{"formula": "Li3Ta7O19", "sg": "P63/m", "xc": "r²SCAN", "Li–O nearest-neighbor distance [angstrom]": 1.87, "Ta–O nearest-neighbor distance [angstrom]": 1.91}